DFT results

(110) δ-HfN surface, slab: large; BEEF-vdW, on RPBE's structures; H adsorption energy (BEEF-vdW) -1.25 eV; N adsorption energy (BEEF-vdW) -1.75 eV; hydrogen adsorption energy minus nitrogen adsorption energy with the BEEF-vdW functional 0.50 eV
(001) Ti3InGa2 surface (space group No. 51), slab: large; BEEF-vdW, on RPBE's structures; H adsorption energy (BEEF-vdW) -0.15 eV; N adsorption energy (BEEF-vdW) -1.67 eV; hydrogen adsorption energy minus nitrogen adsorption energy with the BEEF-vdW functional 1.52 eV